Zr9O2N4 in P-3c1, (01-13) slab | PBEsol | work function Φ: 3.01 eV
BiThTe (bismuth thorium telluride) in P4/nmm | r2SCAN | shear elastic modulus: 30 GPa | modulus of elasticity: 80 GPa
La4Pd3Cu intermetallic in Pmm2 | r2SCAN | compression modulus: 64 GPa
AgAlS2 (silver aluminum sulfide) in P3m1 | HSE06 with spin-orbit coupling | theoretical energy band gap: 2.84 eV [observed: AgAlS2 (chalcopyrite, I-42d): band gap 3.13 eV]
ZrW2O8 (zirconium tungsten oxide) in C2/c | HSE06 | minimum vertical separation between the two lowest conduction bands near the CBM (HSE06, up to 5 eV): 0.18 eV
Ba3Al2P4 in C2/c | r2SCAN+rVV10 | compression modulus: 50 GPa
La2CdO2Se2 in P4_2/nmc, (104) slab | r2SCAN+rVV10 | CBM depth below vacuum (semi-local functional): 2.39 eV | ionization energy (IE) calculated with a semilocal XC functional: 4.98 eV
SbAsSe3 in Pnma | r2SCAN | volume per atom: 26.9 Å³ per atom
Ta2Ge in I4/mcm, (211) surface | r2SCAN | work function Φ: 4.36 eV
LiYI4 (lithium yttrium iodide) in P2/m | r2SCAN | E_f: -1.55 eV per atom
Zn8Fe4(NO4)(PO4)7 in P1 | r2SCAN+U (remark: the magnetic order is undecided) | magnetic moment: 0.31 μB per atom
PtSO4 in C2/c | HSE06 | theoretical energy band gap: 3.68 eV
Rb2Zn5As4 (rubidium zinc arsenide) in Cmcm, temperature: 300 | r2SCAN | max. principal κ_L (300 K, BTE, r2SCAN): 1.64 W m⁻¹ K⁻¹ | direction-averaged phonon thermal conductivity of the isotopically pure crystal at room temperature from the Boltzmann transport equation with r2SCAN: 1.45 W m⁻¹ K⁻¹ | four-phonon (4ph) share of scattering among the phonons responsible for heat transport at room temperature from the Peierls–Boltzmann equation in r2SCAN: 7.0 % | MFP below which phonons contribute 50% of κ_lat at room temperature (r²SCAN, BTE): 25.8 nm | κ_lat along the a axis at room temperature from the phonon Boltzmann equation in r2SCAN: 1.64 W m⁻¹ K⁻¹ | component of the lattice thermal conductivity tensor along b at room temperature (DFT-r2SCAN, BTE): 1.10 W m⁻¹ K⁻¹
orthorhombic CaZrO3, (001) slab | r2SCAN+rVV10 | E_vac − E_VBM: 6.16 eV
monoclinic Sm2Mo3O12 | r2SCAN (remark: 4f moments left out) | magnetic moment: 0.00 μB per atom
BiZrO4 (bismuth zirconium oxide) in P-1 | HSE06 with spin-orbit coupling | difference between the direct and fundamental band gaps (HSE06+SOC): 0.00 eV | HSE06 band gap reduction due to spin-orbit coupling: 0.00 eV
Au8In2Al intermetallic in Immm | r2SCAN | shear elastic modulus: 17 GPa | modulus of elasticity: 47 GPa
MoRu3 intermetallic in P-6m2 | revTPSS | theoretical energy band gap: 0.00 eV
LaNi2P2 (lanthanum nickel phosphide) in I4/mmm, spin polarization neglected | r2SCAN | crystallographic density D_x: 6.60 g/cm3 | E_coh per atom: 5.06 eV per atom | N(E_F): 0.61 per eV per atom
MgHgCd2S4 (magnesium mercury cadmium sulfide) in I-42m | an optimally tuned hybrid (PBE-based) | optimally tuned α_SR: 30.8 % | spatial spread of the Wannier orbital on which the hybrid functional is tuned: 2.73 Å²
Hg3In2Se6 (mercury indium selenide) in C2, gap: HSE06, wavelength: 589, thickness: 500 | an independent-particle absorption spectrum (r2SCAN, shifted to HSE06's gap) | theoretical optical absorption edge minus bandgap: 0.08 eV | real refractive index (589 nm): 3.07 | birefringence Δn at 589 nm: 0.072
Zr3TlO (zirconium thallium oxide) in Cmcm, (131) slab | r2SCAN | surface energy γ: 1.52 J m⁻²
PuFeSi2 (plutonium iron silicide) in Cmcm | r2SCAN | E_f: -0.52 eV per atom
α-Mg3As2 | r2SCAN+rVV10 | crystallographic density D_x: 3.16 g/cm3 | energy above the convex hull of competing phases: -205 meV per atom | E_coh per atom: 3.09 eV per atom [observed: density 3.148 g/cm³ (cubic, 298 K)]